Crystal, Symmetry, Functional, Result
Co3OF5, P-1, r2SCAN+U, B0 125 GPa
Au4In2Bi3, C2/m, r2SCAN+rVV10, plasma frequency ωp 5.45 eV; Fermi-surface rms average of vF 8.19 ×10⁵ m/s; bulk resistivity × electron mean free path 14.2 ×10⁻¹⁶ Ω m²; minimum plasma frequency 4.33 eV; maximum Drude plasma frequency 5.95 eV; ρ × λ (best axis) 12.2 ×10⁻¹⁶ Ω m²
CoPd3, R-3m, r2SCAN, CIE 1976 lightness 86; a* (CIELAB colour) -1; colour coordinate b* 4; C* (CIELAB color) 4
Rb4MgCdPb2, C2/m, r2SCAN, Bader volume averaged over Rb sites 35.4 Å³; Bader volume averaged over Mg sites 21.9 Å³; Bader volume averaged over Cd sites 45.6 Å³; Bader volume averaged over Pb sites 69.5 Å³